DFT-HSE06 run on CdAl4Sb4Se (R3m) finished: computed smallest valence-to-conduction band gap at the same k-point = 1.515 eV
HSE06+D3(BJ) run on Sn2TiSe5S (Cm) finished: computed smallest valence-to-conduction band gap at the same k-point = 1.169 eV
DFT (LDA) run on TiNiPb (F-43m), fixed TiPtPb cell finished: computed smallest valence-to-conduction band gap at the same k-point = 0.975 eV
DFT-HSE06 run on cubic double perovskite Ba2UZnO6, +4.5% equibiaxial strain in (001), other strain components zero finished: computed smallest valence-to-conduction band gap at the same k-point = 3.617 eV
DFT-PBEsol run on HgZn5S5Se (P3m1), -1.6% uniaxial strain along [0001] finished: computed smallest valence-to-conduction band gap at the same k-point = 1.045 eV
GW (G₀W₀@PBE) run on antifluorite Li2O finished: computed smallest valence-to-conduction band gap at the same k-point = 7.897 eV
DFT-HSE06 run on Hf2SnSe6 (C2/m), fixed Hf2TiSe6 cell finished: computed smallest valence-to-conduction band gap at the same k-point = 1.202 eV
DFT-r2SCAN run on Rb2Sn2AsBi (P3m1) finished: computed smallest valence-to-conduction band gap at the same k-point = 0.278 eV